First-principles data

## glassy InGaZnO$_4$, O atom (bonded to 1 In, 2 Ga and 1 Zn; 2.78 Å from the defect) at an O vacancy holding one H (charge -1; as H on metal; the missing O was bonded to 2 In, 1 Ga and 1 Zn; nearest metals Zn at 1.6 Å, Ga at 2.2 Å, In at 2.4 Å, Ga at 3.1 Å and In at 3.3 Å)
LAK on r2SCAN geometries results
remark: such values missed their lab check; a learned potential made the glass; metals trap two of the electrons, and in HSE06 such forms are almost never as stable as charge +1
¹⁷O NMR quadrupolar coupling parameter C_Q: 2.47 MHz